| Crystal | Space group | Theory | Remark | Result |
|---|---|---|---|---|
| cubic Sc3Pb | Pm-3m | PET-OMat-S (machine-learned potential) | - | ΔHf -0.27 eV per atom |
| cubic MgLaCuZn | F-43m | WC | - | ΔHf -0.22 eV per atom |
| KRbTlI3 | C2/c | optB86b-vdW | doubtful: it includes the strain energy of another functional's geometry | mixing energy relative to K2TlI3 and Rb2TlI3 in the Immm structure 0.952 meV/atom |
| MgAl2SeS3 | Cm | DFT (r2SCAN) | - | average distance from Se to its 3 nearest neighbors 2.451 Å; average distance from S to its 3 nearest neighbors 2.332 Å |